First-principles data

Sn(C₃H₄N₂)₂(H₂O)₃²⁺ (aq), roughly square pyramidal, singlet, ligand bound by 2 ring N, protonated at ring N ×2; ligand, in any protonation state: pyrazole by B3LYP-D4/C-PCM with no outer waters => oxygen–hydrogen bond length for the most positive hydrogen 0.973 Å, ZPE correction 572.7 kJ/mol, CN_Sn 5
TiN/Al₀.₆₇Sc₀.₃₃N/TiN stack in short circuit ((0001)-oriented wurtzite film, Ti-terminated (111) electrodes), 8 cation planes thick, ordered alloy with zigzag chains of the rarer cation, rock-salt TiN strained to fit the film, abrupt single-domain model, with 1/3 N removed and 1/3 O added for each outermost cation at its top interface, polarized away from the top interface by LDA on r2SCAN+rVV10 geometries (remark: the same calculation in HSE06 missed its lab check; the electrode is strained by up to 5.6%; a band edge may be pinned at the Fermi level) => conduction-band offset from the electrode Fermi level (P away from the interface) 0.23 eV, Φn (P pointing toward the interface) 1.48 eV, φBp at the interface where P points from the electrode into the film 2.66 eV, hole barrier Φh at the interface with positive bound polarization charge 1.41 eV
TiAl3 [I4/mmm], P trapped at a vacancy of Al, the lowest of the inequivalent Al sites, P next to 4 Ti and 8 Al by RPBE on rescaled r2SCAN geometries (remark: not checked against measurements) => ZPE-uncorrected E_bind(P_i–vacancy) with attraction taken as positive 4.18 eV, Eb(P–vacancy) for interstitial P (positive = bound, incl. r²SCAN ZPE) 4.19 eV
the reactant complex of the gas-phase reaction HfCpCl3 + Si(OH)3(Si(OH)3) → Hf(Si(OH)3)Cl3 + Si(OH)3(cyclo[CHCHCHCHCH]), singlet; second reactant: a molecular model of an oxygen vacancy, which is an Si-Si bond; surface modeled: silica by ωB97X-D3(BJ) => entropy relative to the separated reactants at 298 K and 1 bar -231.8 J/(mol K), r(Hf-O) for the shorter additional inter-reactant bond 2.32 Å, Hf–O Mayer bond order (shorter extra bond linking the reactants) 0.40, r(Hf-O) for the longer additional inter-reactant bond 2.34 Å, bond order (Mayer) of the longer extra hafnium–oxygen bond joining the two reactants 0.33, Hirshfeld charge of the first reactant fragment -0.20 e
isolated Bi adatom at the B-type step (triangular microfacet) on Zn(0001) by PBEsol (remark: the same calculation in r2SCAN+rVV10 missed its lab check on barriers; the adatom is metastable, as it's lower once it enters or rearranges the surface) => upper-terrace surface diffusion activation energy, hop mechanism 0.052 eV, hop barrier for an adatom attached at the step's foot, moving along the step 0.324 eV, E_hop for descent over the step (from the upper edge) 0.763 eV, Schwoebel barrier for hopping over the step edge (descent saddle less terrace saddle) 0.020 eV
uncovered Cu(111) surface, reaction C5H5* + H* → CpH (ligand's removal by adsorbed hydrogen; following CpH → C5H5* + H*), 0.88 nm² cell by r2SCAN+rVV10 => transition-state interatomic distance of the H–C bond made in the reaction 1.47 Å, TS bond length r(H–Cu), shortest of 3 bonds broken in the reaction 1.67 Å, TS bond length r(H–Cu), longest of 3 bonds broken in the reaction 3.13 Å, TS bond length r(C–Cu), shortest of 5 bonds broken in the reaction 2.16 Å, TS bond length r(C–Cu), longest of 5 bonds broken in the reaction 2.99 Å, lower bound on the imaginary mode frequency at the first-order saddle point 1138 1/cm
decomposition of adsorbed CH₃CH₂CHC to adsorbed CH₃CHCHC and adsorbed H on silicon-terminated HfSi(210) (indexed with b < c < a) by optB88-vdW//rev-vdW-DF2 (remark: the same calculation in rev-vdW-DF2 missed its lab check) => activation energy (Ea) relative to the adsorbed reactant state 0.56 eV
SiMe3(NHSiMe3) adsorbed on a free monolayer of WS2, coverage 0.72 per nm², intact by ωB97M-V//r2SCAN+rVV10 (remark: not checked against measurements) => Ead (negative values indicate attraction to the surface) -0.66 eV
Al7BN8 [Cm], W on B's site, an ordered alloy by HSE06 => d_min(W–N), q = +3 1.86 Å, W dopant offset from the lattice site at q = +3 0.13 Å, d_min(W–N), q = +2 1.89 Å, W dopant offset from the lattice site at q = +2 0.22 Å, d_min(W–N), q = +1 1.99 Å, W dopant offset from the lattice site at q = +1 0.31 Å
α-cristobalite SiO₂(101) surface with 4.9 single silanol groups/nm², reaction O-SiMe(NMe2)2* + NH3 → O-SiMe(NH2)(NMe2)* + HNMe2 (co-reactant's ligand exchange; following O-H* + SiMe(NMe2)3 → O-SiMe(NMe2)2* + HNMe2; the grafted Si is bonded to one O of the surface), 1.63 nm² cell by r2SCAN+rVV10 => highest occupied level of the slab relative to the vacuum level before the reaction -5.11 eV, E_LUMO of the slab vs. vacuum (before the step) -0.97 eV, Δμz per cell at the TS relative to the surface before reaction (z along the outward normal) 0.52 e Å
bare, unpassivated (110) InP, surface P atom (bonded to 3 In, and to Zn of the adsorbate; 0.3 Å below the adsorbate-free surface's top heavy atom) beside the adsorbed product of the step ZnEt2 → ZnEt* + Et*, coverage 0.68 per nm² by PBEsol ΔSCF on r2SCAN+rVV10 geometries (remark: its lab check passed, but had no case like this; the product may have lower forms) => P 2p3/2 core-level binding energy (CLBE, from the surface's pre-adsorption vacuum level, aligned to one measured peak) 133.66 eV, P 2p3/2 relative binding energy (substrate line set to zero) 0.16 eV
Al [Fm-3m], under a constant hydrostatic pressure of 8 GPa, in tension along [111], other stresses relaxed, stress and strain counted from the hydrostatic state by r2SCAN (remark: past the first instability in r2SCAN) => lateral strain ε_lat normal to the plane containing the load axis and [11̄0] at 17.5% longitudinal tensile strain -2.8 %
CdTe [F-43m], interstitial H at the Te core of the 30° Shockley partial, Burgers vector 1/6⟨112⟩, line along ⟨110⟩, glide plane (111), lowest core structure found, one defect per 18.5 Å of line by dielectric-dependent r2SCAN hybrid on r2SCAN geometries (remark: the same calculation in r2SCAN missed its lab check in Si; includes the potential of a charged line, which depends on the cell) => defect–dislocation binding energy for q = +1, positive for attraction 1.25 eV
H_i in a melt-quenched a-InGaZnO₄ model, dT/dt = -270 K/ps during the quench, 168-atom sample no. 6 by HSE06 + transition-state theory with r2SCAN prefactors (remark: a learned potential made the glass; the activation energy is too high, to judge by measurements) => log10 of the effective defect diffusivity in cm²/s at 100 °C, Fermi level at the conduction band minimum, including trapping at charge -1 -19.4
reaction Ni(CH3N(CH3)CH2C(CH3)O)(dmap)* → Ni(dmap)* + CH3N(CH3)CH2C(CH3)O* on Al-terminated NiAl(100), dmap: 1-dimethylamino-2-propoxide by rev-vdW-DF2 (remark: this method puts whole depositions too far uphill; close to its periodic image, so may depend on the cell's size) => reaction energy for separately adsorbed reactants and products -1.12 eV
atomic F on the Mo/Si-terminated tetragonal MoSi2(110) surface, the most weakly bound atom of an adsorbed layer of 9.3 F atoms/nm² (5 per cell), with the others left on the surface, most stable site by rev-vdW-DF2 (remark: metastable, as a structure with a displaced host atom lies lower) => h_F above the clean-surface top atomic plane 2.00 Å, shortest d(F–Si) 1.70 Å, distance from F to its nearest F neighbor in the adlayer 2.45 Å, net Bader charge of F -0.81 e